Computed values

Crystal & Symmetry & Functional & Result \\
\hline
K3 Mn2 Ni1 P3 & P4/nmm & r2SCAN & density 3.21 g/cm³; energy above competing phases 28 meV/atom; cohesive energy 3.26 eV/atom; states at Fermi level 0.25 per eV per atom \\
CdGa2GeAs4 & I-42m & HSE06 & calculated band gap 0.91 eV \\